p(2×2) asymmetric-dimer reconstruction of bare Ge(100), etch step (*Ge)2(*GeF)GeF → (*Ge)2GeF2 + *Ge (F moving from its neighbour; once the site has reacted with 1 F2), 1.28 nm² cell / r²SCAN+rVV10 / r(Ge-F) at the TS, bond formed: 1.89 Å / germanium-fluorine distance in the transition-state geometry, for the bond that breaks: 2.31 Å / lower bound on the imaginary frequency of the transition state: 106 cm^-1